Simulation summary

1. Ag1 Cd1 Li2, film, in (110) orientation,, roughly 9 Å in thickness, outermost Ag sites occupied by Cu: vdW-DF-C09 calculated E_gap 0.0 eV